First-principles data

compound  system  functional  remark  result
SiBr3I* dissociation into SiBr2I* and Br* on the Si-terminated C49-TiSi2(021) surface (a < c < b)  -  r2SCAN+rVV10//rev-vdW-DF2  not checked against measurements; the surface itself rearranges; a bond is so stretched that an adsorbate may be little more than its pieces  ΔrE for separately adsorbed species -1.67 eV
dissociation of adsorbed SiI3CH2CHCH2 into adsorbed CH2CHCH2 and SiI3 on the Si-terminated NiSi2(111) surface  -  RPBE//rev-vdW-DF2  not checked against measurements  ΔrE for separately adsorbed species -0.56 eV
dissociation of adsorbed AlH2(N(CH3)3) into adsorbed AlH(N(CH3)3) and an adsorbed H atom on the (111) surface of Ni  -  rev-vdW-DF2  this method puts whole depositions too far uphill  ΔrE for separately adsorbed species -0.21 eV
otherwise H-covered Si(001)-2×1 with rebonded SB steps  reaction SiH2(g) → SiH2* (addition to dangling bonds; the Si atom bridges the two sites) at the two atoms of the upper terrace's last dimer (bare Si and bare Si), 4.73 nm² cell  RPBE//r2SCAN+rVV10  not checked against measurements; a structure isn't fully relaxed  energy change on going from the separated reactants to the product -3.21 eV
conversion of *cyclo[C(CH2CH3)(O)CHCHCHCH] to *EtCp and *O on the (0001) facet of Ru  -  RPBE//rev-vdW-DF2  not checked against measurements  ΔrE for separately adsorbed species -1.22 eV
the reaction SiBrCH3* → CH3* + SiBr* on Si-terminated Mo3Si(110)  -  RPBE//rev-vdW-DF2  not checked against measurements  ΔrE for separately adsorbed species 0.14 eV
the reaction H2* → 2 H* on Al/Ni-terminated NiAl(110) precovered with 12.8 Al per nm²  0.94 nm² cell  RPBE//rev-vdW-DF2  not checked against measurements  ΔrE for separately adsorbed species 0.00 eV
the reaction AlCl2F* → AlClF* + Cl* on Al-terminated Al3Ta(110)  -  optB88-vdW//rev-vdW-DF2  this method puts whole depositions too far uphill  ΔrE for separately adsorbed species 0.59 eV
surface reaction Al(CH3CH(CH2)CH3)(ads) + H(ads) → Al(ads) + CH3CH(CH3)CH3(ads) on IrAl(110) with Al/Ir termination  -  rev-vdW-DF2  this method puts whole depositions too far uphill  ΔrE for separately adsorbed species 0.64 eV
Ta(CH3)Cl2* → Ta(CH3)Cl* + Cl* on the Si-terminated TaSi2(10-12) surface  -  rev-vdW-DF2  this method puts whole depositions too far uphill; the surface itself rearranges  ΔrE for separately adsorbed species 0.00 eV
AlN with an amorphous structure  reaction Al-N + HF → Al-F + H-N of one molecule with one Al-N bond, single 2.04 Å bond chosen for low ETS, 4 N around the attacked Al and 4 Al around the leaving N, whose other bonds make 87°, 114° and 116° with this one  PBE0-D3(BJ) on r2SCAN+rVV10 geometries  the same calculation in r2SCAN+rVV10 missed its lab check on reaction energies; a learned potential made the glass; the search is unsure in glasses with a metal; the molecule falls apart with no barrier  overall reaction energy from the free gas molecule and guest-free glass to the product (negative if downhill) -1.77 eV
N2* dissociation to 2 N* on NH/Rh(111) at a coverage of 4.0 NH/nm²  slab cell with a surface area of 1.01 nm²  rev-vdW-DF2  not checked against measurements  ΔrE for separately adsorbed species -0.18 eV
SiH3I* dissociation to SiH2I* + H* on Si-terminated IrSi(011) (cell axes ordered b < a < c)  -  r2SCAN+rVV10//rev-vdW-DF2  not checked against measurements  ΔrE for separately adsorbed species -2.05 eV
CH3C(CH3)NH* dissociation to CH3C(CH3)N* + H* on the TiN(100) surface exposing both N and Ti  -  optB88-vdW//rev-vdW-DF2  not checked against measurements  ΔrE for separately adsorbed species 0.59 eV
surface reaction C2H4* + O* ⟶ CH2CH* + OH* on the Ir(211) slab  -  rev-vdW-DF2  not checked against measurements  ΔrE for separately adsorbed species -0.08 eV
bond scission in SiH2N(C(CH3)(NCH(CH3)2))(CH(CH3)2)* giving iPr-amd* + SiH2* on NiSi(111) with mixed Ni/Si termination  iPr-amd: N,N'-diisopropylacetamidinate  rev-vdW-DF2  not checked against measurements  ΔrE for separately adsorbed species -0.41 eV
reaction Al(N(CH3)2)2(acac)* → Al(N(CH3)2)(acac)* + N(CH3)2* on Al-terminated θ-CuAl2(001)  acac: acetylacetonate  optB88-vdW//rev-vdW-DF2  this method puts whole depositions too far uphill  ΔrE for separately adsorbed species -0.02 eV
SiH(CH3)3(a) → SiH(CH3)2(a) + CH3(a) on the cobalt (0001) surface  -  rev-vdW-DF2  not checked against measurements  ΔrE for separately adsorbed species -1.09 eV
amorphous Al2O3 with 7.2 OH per nm²  reaction AlMe3 → AlMe2* + Me* (AlMe3 = trimethylaluminium) at a full inhibitor layer of bis(dimethylamino)dimethylsilane (bound by SiMe2(NMe2)2 + H* → SiC4H12N* + C2H7N; 1.8 per nm²), 1.11 nm² cell  ωB97M-V//r2SCAN+rVV10  not checked against measurements; one patch of a glass that a learned potential made; the slab has a lower form  energy change of reaction from isolated reactants to adsorbed products -0.77 eV
H-transfer step from adsorbed CH3CHCH2 to the Cu(111) surface, CH3CHCH2* → CH3CCH2* + H*  -  rev-vdW-DF2  not checked against measurements  ΔrE for separately adsorbed species 0.82 eV
detachment of OH from surface-bound Mo(OH), with both OH and Mo staying adsorbed, on Mo(321)  -  r2SCAN+rVV10//rev-vdW-DF2  this method puts whole depositions too far uphill  ΔrE for separately adsorbed species -0.19 eV
reaction SiI* → I* + Si* on Si-terminated CoSi2(111)  -  r2SCAN+rVV10//rev-vdW-DF2  not checked against measurements  ΔrE for separately adsorbed species -0.01 eV
amorphous Si3N4 with 4.3 NH2 and 4.3 NH per nm²  etch step (*N)3SiF + H2O(g) → (*N)2SiF(OH) + *NH (H2O breaking the Si-N back bond), at the Si that starts bonded to F at 1.61, N at 1.74, N at 1.74 and N at 1.75 Å, whose 1.74 Å bond breaks, 1.16 nm² cell  r2SCAN+rVV10  not checked against measurements; its edge-sharing tetrahedra may be unusually reactive; one patch of a glass that a learned potential made; one site of one small amorphous model; the surface is metastable, as it has a lower form  E_rxn (product minus isolated reactants) -0.78 eV
amorphous HfO2 with 6.7 OH per nm²  reaction [C4H12NSi]* + Ru(tmm)(CO)3 → [C4H12NSi]Ru(tmm)(CO)2* + CO (Ru(tmm)(CO)3 = tricarbonyl(trimethylenemethane)ruthenium) at a full inhibitor layer of bis(dimethylamino)dimethylsilane (bound by SiMe2(NMe2)2 + H* → SiC4H12N* + C2H7N; 1.7 per nm²), less one molecule per cell,, 1.19 nm² cell  r2SCAN+rVV10  not checked against measurements; one patch of a glass that a learned potential made  energy change of reaction from isolated reactants to adsorbed products 0.54 eV; energy of the separated products relative to the separated reactants 1.05 eV
otherwise H-covered Si(001)-2×1  reaction Ge2H6(g) → GeH3* + GeH3* (dissociative adsorption; GeH3 goes to the Si atom and GeH3 to the P atom) at the two atoms of one dimer (bare Si and bare P), 2.36 nm² cell  HSE06-D3(BJ)//r2SCAN+rVV10  not checked against measurements; its electronic state is in doubt  energy change on going from the separated reactants to the product -1.08 eV
C2H5* dissociation to C2H4* + H* on the RhAl(110) surface exposing both Al and Rh  -  r2SCAN+rVV10//rev-vdW-DF2  not checked against measurements  ΔrE for separately adsorbed species -0.65 eV
CHNH* dissociation into CH* and NH* on the Si/Ti-terminated Ti5Si3(0001) surface  -  optB88-vdW//rev-vdW-DF2  not checked against measurements; the program warned about an electronic state  ΔrE for separately adsorbed species -1.17 eV
CH2C(C)NC* dissociation into CH2CC* and CN* on the Co/Si-terminated CoSi(100) surface  -  optB88-vdW//rev-vdW-DF2  not checked against measurements  ΔrE for separately adsorbed species 0.56 eV
dissociation of adsorbed Sc(CH3C(O)CHC(CH2)O) into adsorbed Sc and adsorbed CH3C(O)CHC(CH2)O on Al/Sc-terminated Al3Sc(111)  -  r2SCAN+rVV10//rev-vdW-DF2  this method puts whole depositions too far uphill  ΔrE for separately adsorbed species 1.31 eV
CHCCHCHCCHO(a) → CHCCHCHC(a) + HCO(a) on the tungsten (110) surface  -  RPBE//rev-vdW-DF2  not checked against measurements  ΔrE for separately adsorbed species -0.47 eV
PH3* → PH2* + H* step on ruthenium/silicon-terminated CsCl-type RuSi(110)  -  r2SCAN+rVV10//rev-vdW-DF2  not checked against measurements  ΔrE for separately adsorbed species -0.16 eV
Si0.5Ge0.5(100)(2×1) with one Cl per dimer atom  etch step (*Si)SiCl3 → *SiCl + SiCl2(g) (SiCl2 leaving; once the site has reacted with 2 HCl), 1.22 nm² slab cell  r2SCAN+rVV10  this method missed its lab check on desorption; includes the strain of a crowded layer; one random arrangement of the alloy  reaction energy to the separated products 1.47 eV; desorption energy of the volatile product 0.34 eV